Simulation summary

We ran DFT (r2SCAN) on CuSrSi (P63/mmc) and found that its minimum directional plasma frequency is 1.03 eV, its plasma frequency maximized over polarization directions is 5.93 eV, its √⟨v_F²⟩ is 5.62 10⁵ m/s, its resistivity scaling figure of merit ρ0 × λ is 14.9 10⁻¹⁶ Ω m², its ρ × λ (best axis) is 10.3 10⁻¹⁶ Ω m² and its highest ρλ among the transport axes is 151.2 10⁻¹⁶ Ω m².
We ran r²SCAN+rVV10 on TiLi2TeO6 (Pnn2) and found that its volumetric mass density is 4.59 g/cm³, its energy above the lowest-energy combination of other phases is -18 meV per atom and its cohesive energy is 5.02 eV/atom.
We ran r²SCAN+rVV10, from the optical spectrum on ThSi2-type BaGe2 (I41/amd) and found that its intraband plasma energy ħω_p is 2.81 eV.
When Bi4Pt4Li5 (P-43m) is calculated with r²SCAN+rVV10, the integrated solar absorptance A_sol of an optically flat surface is 33 % and the second-highest principal plasma energy divided by the highest is 1.